{"formula": "strontium cerium hafnium oxide (Sr₂₄CeHf₅O₃₆)", "sg": "P3̄", "case": "(112̄0) face", "xc": "r2SCAN", "ionization potential (IP) [eV]": 4.0}